Simulation summary

With r²SCAN ΔSCF on r²SCAN+rVV10 geometries, we obtain for a surface Hf atom (bonded to 3 O, 4 F and H; 2.1 Å below the adsorbate-free surface's top heavy atom) beside intact adsorbed SiH2(NHtBu)2 on fluorinated monoclinic HfO2(-111), with 18.3 F per nm² (coverage 0.76 per nm²) (remark: its lab check passed, but had no case like this; the surface is metastable, as it has a lower form; a bond of the surface opens; less sure, as electrons probably drifted into a level that the hole pulls down; less sure for a transition metal in a compound) a core-level Hf 4f7/2 binding-energy shift (relative to the substrate's own line) of 0.50 eV and a final-state (screening) part of the Hf 4f7/2 shift (relative to the substrate's own line) of -0.08 eV.